First-principles data

WCo2 in No. 12, using the TaCo2 cell parameters by DFT-PBEsol -> longitudinal wave speed c_L in a polycrystal 5.277 km s⁻¹, transverse elastic wave velocity in the polycrystal 2.730 km s⁻¹, θ_D^el 393.5 K